| Compound | Case | Functional | Remark | Result |
|---|---|---|---|---|
| the gas-phase ligand exchange MoH(O)2Cl + SiH4 → MoH2(O)2 + SiH3Cl | - | CCSD(T)//ωB97X-D3(BJ) | not checked against measurements; its basis overbinds saddles with such heavy atoms, so the barrier is probably too low | singlet TS enthalpy relative to isolated reactants (T = 298 K) 83.2 kJ mol⁻¹ |
| the gas-phase addition WO2Cl2 + GeH4 → W(GeH3O)(OH)Cl2 | - | CCSD(T)//ωB97X-D3(BJ) | not checked against measurements; strong spin-orbit coupling is left out; its basis overbinds saddles with such heavy atoms, so the barrier is probably too low | singlet TS enthalpy relative to isolated reactants (T = 298 K) 210.8 kJ mol⁻¹ |
| the gas-phase ligand exchange SiHCl3 + SnCl4 → SiCl4 + SnHCl3 | - | r²SCAN-D4//ωB97X-D3(BJ) | not checked against measurements | singlet TS enthalpy relative to isolated reactants (T = 298 K) 133.4 kJ mol⁻¹ |
| gas-phase protolysis Nb(N(CH3)2)5 + CH3CH(CH3)OH → Nb(CH3CH(CH3)O)(N(CH3)2)4 + HN(CH3)2 | - | ωB97M-V//ωB97X-D3(BJ) | this method missed its lab check on activation energies | singlet TS enthalpy relative to isolated reactants (T = 298 K) -21.4 kJ mol⁻¹ |
| gas-phase oxygen transfer Cu(hfac) + N2O → CuO(hfac) + N2 | hfac: hexafluoroacetylacetonate | PBE0-D3(BJ)//ωB97X-D3(BJ) | the same calculation in ωB97M-V missed its lab check on activation energies; spin-contaminated; part of the path wasn't followed, so the barrier may be higher; a far lower saddle may exist | singlet TS enthalpy relative to isolated reactants (T = 298 K) 85.1 kJ mol⁻¹ |
| abstraction reaction (EtCp)Ir(CO)2 + CH3 -> Ir(cyclo[C(CH2CH2)CHCHCHCH])(CO)2 + CH4 (gas phase) | - | ωB97M-V//ωB97X-D3(BJ) | this method missed its lab check on activation energies | enthalpic barrier at 298 K from infinitely separated reactants along the doublet reaction path 53.0 kJ mol⁻¹ |
| gas-phase protolysis Mo(N(CH3)2)4 + (CH3)3CNH2 → Mo((CH3)3CNH)(N(CH3)2)3 + HN(CH3)2 | - | ωB97M-V//ωB97X-D3(BJ) | this method missed its lab check on activation energies; part of the path wasn't followed, so the barrier may be higher | singlet TS enthalpy relative to isolated reactants (T = 298 K) 71.7 kJ mol⁻¹ |
| gas-phase conversion of Ru(dmbd)(CO)2 into RuH(dmbd)F(CO)2 through oxidative addition of HF | dmbd: 2,3-dimethylbutadiene | PW6B95-D3(BJ)//ωB97X-D3(BJ) | the same calculation in ωB97M-V missed its lab check on activation energies; part of the path wasn't followed, so the barrier may be higher | singlet TS enthalpy relative to isolated reactants (T = 298 K) 81.3 kJ mol⁻¹ |
| vapor-phase ligand metathesis of NbBr5 with SiH(CH3)3 giving NbHBr4 and SiBr(CH3)3 | - | PBE0-D3(BJ)//ωB97X-D3(BJ) | not checked against measurements | singlet TS enthalpy relative to isolated reactants (T = 298 K) 28.1 kJ mol⁻¹ |
| gas-phase oxidative addition of CH4 to Mo(CH2CHCHCH2)2 to form MoH(CH2CHCHCH2)2(CH3) | - | ωB97M-V//ωB97X-D3(BJ) | this method missed its lab check on activation energies | enthalpic barrier at 298 K from infinitely separated reactants along the triplet reaction path 105.3 kJ mol⁻¹ |
| vapor-phase abstraction reaction of (ethylbenzene)(1,3-butadiene)ruthenium with O to Ru(cyclo[C(CH2CH2)CHCHCHCHCH])(CH2CHCHCH2) + OH | PhEt: ethylbenzene | r²SCAN-D4//ωB97X-D3(BJ) (ωB97X-V for some structures) | the same calculation in ωB97M-V missed its lab check on activation energies; the saddle lies below the separated products | enthalpic barrier at 298 K from infinitely separated reactants along the triplet reaction path -157.8 kJ mol⁻¹ |
| the gas-phase protolysis GaHF2 + H2 → GaH2F + HF | - | PBE0-D3(BJ)//ωB97X-D3(BJ) | the same calculation in ωB97M-V missed its lab check on activation energies | singlet TS enthalpy relative to isolated reactants (T = 298 K) 91.1 kJ mol⁻¹ |
| the gas-phase reaction Hf(CH3O)3Cp + SiH(OSiH3)3 → HfH(CH3O)3 + Si(OSiH3)3(cyclo[CHCHCHCHCH]) | second reactant: a molecular model of a hydride; surface modeled: silica | PW6B95-D3(BJ)//ωB97X-D3(BJ) | not checked against measurements; the saddle lies below the separated products; another of the model's groups binds in the highest saddle, which may lie too low | singlet TS enthalpy relative to isolated reactants (T = 298 K) 91.1 kJ mol⁻¹ |
| gas-phase proton-transfer reaction Si(OCH3)4 + N2H4 → Si(NHNH2)(OCH3)3 + CH3OH | - | PBE0-D3(BJ)//ωB97X-D3(BJ) | the same calculation in ωB97M-V missed its lab check on activation energies | singlet TS enthalpy relative to isolated reactants (T = 298 K) 95.2 kJ mol⁻¹ |
| vapor-phase protolysis WOCl4 + CH3CH(CH3)OH -> WO(CH3CH(CH3)O)Cl3 + HCl | - | PW6B95-D3(BJ)//ωB97X-D3(BJ) | the same calculation in ωB97M-V missed its lab check on activation energies | singlet TS enthalpy relative to isolated reactants (T = 298 K) -8.7 kJ mol⁻¹ |
| gas-phase abstraction Mo((CH3)3CN)2Cl2 + H → Mo((CH3)3CN)2Cl + HCl | - | PW6B95-D3(BJ)//ωB97X-D3(BJ) | the same calculation in ωB97M-V missed its lab check on activation energies | enthalpic barrier at 298 K from infinitely separated reactants along the doublet reaction path -16.8 kJ mol⁻¹ |
| vapor-phase ligand metathesis of HfCl4 with GeH4 giving HfHCl3 and GeH3Cl | - | r²SCAN-D4//ωB97X-D3(BJ) | not checked against measurements | singlet TS enthalpy relative to isolated reactants (T = 298 K) 140.9 kJ mol⁻¹ |
| gas-phase oxidative addition of CH3OH to CuI to form CuH(CH3O)I | - | CCSD(T)//ωB97X-D3(BJ) | the same calculation in ωB97M-V missed its lab check on activation energies; a large T1 diagnostic; its basis overbinds saddles with such heavy atoms, so the barrier is probably too low | enthalpic barrier at 298 K from infinitely separated reactants along the triplet reaction path 284.3 kJ mol⁻¹ |
| the gas-phase protolysis Ta(CH3)Cl2F2 + HF → TaCl2F3 + CH4 | - | PBE0-D3(BJ)//ωB97X-D3(BJ) | the same calculation in ωB97M-V missed its lab check on activation energies | singlet TS enthalpy relative to isolated reactants (T = 298 K) 7.8 kJ mol⁻¹ |
| gas-phase proton-transfer reaction Zn(C2H5)(NH2) + NH3 → Zn(NH2)2 + C2H6 | - | CCSD(T)//ωB97X-D3(BJ) | the same calculation in ωB97M-V missed its lab check on activation energies; its basis overbinds saddles with such heavy atoms, so the barrier is probably too low | singlet TS enthalpy relative to isolated reactants (T = 298 K) 101.5 kJ mol⁻¹ |
| silylation channel of the gas-phase HfF4 + SiHCl3 reaction leading to Hf(SiCl3)F3 + HF | - | CCSD(T)//ωB97X-D3(BJ) | not checked against measurements; the saddle lies below the separated products; its basis overbinds saddles with such heavy atoms, so the barrier is probably too low | singlet TS enthalpy relative to isolated reactants (T = 298 K) 201.7 kJ mol⁻¹ |
| the gas-phase oxidative addition RhH(PF3)3 + HCl → RhH2Cl(PF3)3 | - | PW6B95-D3(BJ)//ωB97X-D3(BJ) | the same calculation in ωB97M-V missed its lab check on activation energies | singlet TS enthalpy relative to isolated reactants (T = 298 K) 24.2 kJ mol⁻¹ |
| gas-phase abstraction dicarbonyl(ethylcyclopentadienyl)rhodium + CH3 → Rh(cyclo[C(CHCH3)CHCHCHCH])(CO)2 + CH4 | - | PW6B95-D3(BJ)//ωB97X-D3(BJ) | the same calculation in ωB97M-V missed its lab check on activation energies | enthalpic barrier at 298 K from infinitely separated reactants along the doublet reaction path 25.3 kJ mol⁻¹ |
| gas-phase proton-transfer reaction WO2Cl2 + CH3CH2OH → WO2(CH3CH2O)Cl + HCl | - | ωB97M-V//ωB97X-D3(BJ) | this method missed its lab check on activation energies | singlet TS enthalpy relative to isolated reactants (T = 298 K) 12.6 kJ mol⁻¹ |
| gas-phase oxidative addition of H2S to RhCl(CO) to form RhH(SH)Cl(CO) | - | r²SCAN-D4//ωB97X-D3(BJ) | the same calculation in ωB97M-V missed its lab check on activation energies | enthalpic barrier at 298 K from infinitely separated reactants along the triplet reaction path -4.3 kJ mol⁻¹ |
| the gas-phase protolysis BCl2F + HF → BClF2 + HCl | - | PBE0-D3(BJ)//ωB97X-D3(BJ) | the same calculation in ωB97M-V missed its lab check on activation energies | singlet TS enthalpy relative to isolated reactants (T = 298 K) 44.6 kJ mol⁻¹ |
| the gas-phase protolysis Ta((CH3)3CN)(N(CH3)2)3 + (CH3)3CNH2 → Ta((CH3)3CNH)((CH3)3CN)(N(CH3)2)2 + HN(CH3)2 | - | r²SCAN-D4//ωB97X-D3(BJ) | the same calculation in ωB97M-V missed its lab check on activation energies | singlet TS enthalpy relative to isolated reactants (T = 298 K) 6.7 kJ mol⁻¹ |
| gas-phase protolysis Ni(EtCp)2 + N2H4 → Ni(NH2NH)(EtCp) + EtCpH | EtCpH: 1-ethylcyclopentadiene | PBE0-D3(BJ)//ωB97X-D3(BJ) | the same calculation in ωB97M-V missed its lab check on activation energies | singlet TS enthalpy relative to isolated reactants (T = 298 K) 119.7 kJ mol⁻¹ |
| gas-phase OA reaction Rh(hfac)(CO)2 + Si2H6 ⟶ Rh(SiH3)2(hfac)(CO)2 | hfac: hexafluoroacetylacetonate | r²SCAN-D4//ωB97X-D3(BJ) | the same calculation in ωB97M-V missed its lab check on activation energies | singlet TS enthalpy relative to isolated reactants (T = 298 K) 61.5 kJ mol⁻¹ |
| the gas-phase protolysis Zn(C2H5)(OH) + H2O → Zn(OH)2 + C2H6 | - | PW6B95-D3(BJ)//ωB97X-D3(BJ) | the same calculation in ωB97M-V missed its lab check on activation energies | singlet TS enthalpy relative to isolated reactants (T = 298 K) 85.6 kJ mol⁻¹ |
| gas-phase abstraction MoH2(EtCp)2 + CH3 → MoH2(cyclo[C(CH2CH2)CHCHCHCH])(EtCp) + CH4 | - | PBE0-D3(BJ)//ωB97X-D3(BJ) | the same calculation in ωB97M-V missed its lab check on activation energies | enthalpic barrier at 298 K from infinitely separated reactants along the doublet reaction path 42.1 kJ mol⁻¹ |
| the gas-phase abstraction Mo((CH3)3CN)2(N(CH3)2)2 + OH → Mo(CH3C(CH2)(CH3)N)((CH3)3CN)(N(CH3)2)2 + H2O | - | ωB97M-V//ωB97X-D3(BJ) | this method missed its lab check on activation energies | enthalpic barrier at 298 K from infinitely separated reactants along the doublet reaction path -16.3 kJ mol⁻¹ |